DFT results

r²SCAN with spin-orbit coupling, by independent particles and with the shift to HSE06's gap, where absorption reaches 1 per μm predicts that SnCdAsP (I2₁2₁2₁) (gap: HSE06, wavelength: 589, thickness: 500) has a photon energy at α = 1 × 10⁴ cm⁻¹ including spin-orbit coupling (SOC) of 0.71 eV.
r²SCAN with spin-orbit coupling, by independent particles and with the shift to HSE06's gap, where absorption reaches 1 per μm gives alpha-molybdenum ditelluride (gap: HSE06, wavelength: 589, thickness: 500) (remark: by direct transitions alone, 0.26 eV above the indirect gap) a photon energy at α = 1 × 10⁴ cm⁻¹ including spin-orbit coupling (SOC) of 1.37 eV.